Simulation summary

We ran rev-vdW-DF2 on the (100) surface of aluminum sulfide (Al2S3) (space group C2/m, No. 12) (thickness t = 14.9 Å) and found that its E_vac − E_CBM is 4.6 eV.

We ran HSE06 hybrid DFT on Zr6TeSSe10 (space group P1) (remark: doubtful) and found that its conduction-band effective mass is 0.50 m_e.

We ran HSE06 hybrid DFT on the (010) surface of ytterbium(II) bromide (YbBr2) (space group Pnnm, No. 58) (thickness t = 10.1 Å) and found that its mean nearest-neighbor separation is 2.830 angstrom, its film thickness (nucleus to nucleus) is 9.502 angstrom and its smallest interatomic separation is 2.791 angstrom.

We ran r2SCAN meta-GGA on a substitutional Zn impurity at the Pt site in NbMo5Pt2 (space group P-4m2, No. 115) (1-in-8 replacement) and found that its cell parameter a is 5.005 angstrom, its unit-cell edge length c is 5.016 angstrom, its average bond length at the dopant site (12 nearest neighbors) is 2.766 angstrom and its relative variation of the volume per atom is -0.435 %.

When the (100) surface of Ba4LaO5 (space group I4) (12.8 Å film) is calculated with HSEsol, the density of states within about 0.2 eV of the Fermi energy is 0.210 states/eV per atom.

We ran DFT-LDA on an ultrathin sheet of ZrSe2I2 (space group C2/m, No. 12) (3-layer) and found that its theoretical E_g is 1.2 eV.

We ran r2SCAN meta-GGA on As substituting for O in rock-salt CaO (space group Fm-3m) (1 in 16) and found that its substitution energy is 8.2 eV.

When a (100)-oriented Ta8Pd surface (space group I4/mmm, No. 139) (thickness t = 14.4 Å) is calculated with HSE06 hybrid DFT, the density of states within about 0.2 eV of the Fermi energy is 0.715 states/eV per atom.